With r2SCAN+rVV10, we obtain for a slab model of the orthorhombic Pca21 HfO2 (100) surface (free-standing, 6 cation layers) (polar c axis, 1×2 surface cell (51 Å²), unpassivated, 2 Y_Hf + 1 V_O per cell, Y in the subsurface (second) cation layer) (remark: not checked against measurements) an average effective coordination number of Y of 5.8, an average Y bond length of 2.231 angstrom, a mean QTAIM charge of Y of 2.21 e, a distance between the two closest Y atoms of 3.67 angstrom, a shortest Y–V_O distance of 2.00 angstrom and a mean bond-vector change far from the dopant atoms of 0.02 angstrom.